A B interstitial defect (B_i) in titanium aluminum nitride Ti2AlN in No. 194 (lowest-energy site, B coordinated by 3 Al and 6 Ti, referenced to α-rhombohedral B) was studied in r²SCAN+rVV10 on rescaled r²SCAN geometries (remark: not checked against measurements), where its solution energy without ZPE correction equals 0.77 eV.

amorphous Ru50Zr50 with one added Au atom (initially placed in the largest voids and relaxed, averaged over sites) was studied in PBEsol on r²SCAN geometries (remark: not checked against measurements; a learned potential made the glass), where its heat of solution relative to bulk Au equals -0.43 eV and its E_sol(TS) of the lowest-barrier hop, ref. bulk Au equals 0.59 eV.

One Kr atom in amorphous Ga2O3 (at one cell's lowest site, centred 2.38 Å from the nearest atom of the undisturbed glass, closest contact Kr to O 2.68 Å) was studied in r²SCAN+rVV10 (remark: not checked against measurements; a learned potential made the glass), where its solution energy E_sol (gas-phase reference, negative = bound) equals 1.20 eV and its ZPE correction to E_sol equals 0.03 eV.

Within PBEsol on r²SCAN geometries, Ge on Hf's site in HfN in Fm-3m (remark: not checked against measurements) is found to have a defect formation energy of dissolved Ge, chemical potentials fixed by bulk Ge and bulk Hf of 5.19 eV.

Within optB86b-vdW on r²SCAN geometries, a substitutional Rh dopant (Rh_Ir) in iridium (Ir) in No. 225 (remark: not checked against measurements) is found to have a dissolution energy of Rh, referenced to bulk Rh of -0.09 eV.

A Mo atom occupying a Ni lattice site (Mo_Ni) in Ni-Al compound Ni2Al3 in No. 164 (Δμ_i ≤ 0 and vacancy E_f ≥ 0 as the only bounds on the rich limits, no limits from other compounds) was studied in optB86b-vdW on r²SCAN geometries (remark: not checked against measurements), where its solution energy of Mo under Ni-rich conditions, relative to bulk Mo equals 3.13 eV and its solution energy of Mo under Al-rich conditions, relative to bulk Mo equals 1.58 eV.

One H2O molecule in Y2Si2O7 in non-crystalline form (most stable location in one simulation box, center-to-nearest-atom distance in undisturbed glass: 2.35 Å, shortest contact: H···O 1.63 Å) was studied in r²SCAN+rVV10 (remark: not checked against measurements; a learned potential made the glass; for the intact gas, which may also react with the glass), where its solution energy E_sol (gas-phase reference, negative = bound) equals -0.94 eV and its ZPE correction to E_sol equals 0.13 eV.

One triplet O2 molecule in borosilicate glass with four B to 15 Si (modelled as Si30B8O72) (at one cell's lowest site, centred 3.38 Å from the nearest atom of the undisturbed glass, closest contact O to O 3.15 Å) was studied in r²SCAN on r²SCAN+rVV10 geometries (remark: not checked against measurements; the glass is a bond-switching model; the search can miss sites where the gas takes an electron or reacts), where its solution energy E_sol (gas-phase reference, negative = bound) equals -0.11 eV.

Within PBEsol on rescaled r²SCAN geometries, P trapped at a vacancy of Si in IrSi in Pnma (P next to 6 Ir and 2 Si, including the vacancy's formation, P taken from P2 gas, removed Si referred to the pure element) (remark: not checked against measurements) is found to have a solution energy without ZPE correction of -0.79 eV and a heat of solution with the ZPE correction calculated in r2SCAN of -0.75 eV.

An Ir interstitial defect (Ir_i) in hafnium carbide (HfC) in No. 225 was studied in optB86b-vdW on r²SCAN geometries (remark: not checked against measurements; it pushes an atom of C off its site), where its dissolution energy of Ir, referenced to bulk Ir equals 8.03 eV.

Within r²SCAN, K on Mo's site in Mo3Al in Pm-3n (remark: not checked against measurements) is found to have a defect formation energy of dissolved K, chemical potentials fixed by bulk K and bulk Mo of 7.21 eV.

Within r²SCAN, Br trapped at a vacancy in Al in Fm-3m (Br next to 12 Al, including the vacancy's formation, Br taken from Br2 gas) (remark: not checked against measurements) is found to have a solution energy without ZPE correction of 2.23 eV and a dissolution energy including zero-point vibrational energy of 2.23 eV.

Fe on Zr's site in ZrB2 in P6/mmm (rich limits set by the pure elements or spontaneous vacancies, ignoring other compounds) was studied in RPBE on r²SCAN geometries (remark: not checked against measurements; may not be converged with the cell's size), where its solution energy of Fe under Zr-rich conditions, relative to bulk Fe equals 3.80 eV and its solution energy of Fe under B-rich conditions, relative to bulk Fe equals 0.81 eV.

Within HSE06 on r²SCAN geometries, amorphous Nb2O5 with one added Ni atom (charge +3, Fermi level at the gap centre, ⟨lowest-energy site⟩ averaged over the simulation cells) (remark: not checked against measurements; a learned potential made the glass) is found to have a solution energy relative to an isolated Ni atom of -5.14 eV.

Within PBEsol on r²SCAN geometries, amorphous SiOCN with 11% H and one added Zn atom (charge +2, Fermi level at the gap centre, ⟨lowest-energy site⟩ averaged over the simulation cells) (remark: not checked against measurements; the glass is a bond-switching model) is found to have a heat of solution relative to bulk Zn of 3.08 eV and a solution energy relative to an isolated Zn atom of 1.50 eV.

Within optB86b-vdW on r²SCAN geometries, Ca on Mo's site in MoN in Pnma (remark: not checked against measurements; the perfect host can distort, which makes this less sure) is found to have a defect formation energy of dissolved Ca, chemical potentials fixed by bulk Ca and bulk Mo of -0.24 eV.